* LaSc2RhZn2 (space group I4mm): PBEsol (remark: doubtful: the cell and its end members may not have kept one structure) excess enthalpy over a mechanical mixture of P4/mmm Sc3RhZn2 and P4/mmm La3RhZn2 57.67 meV atom⁻¹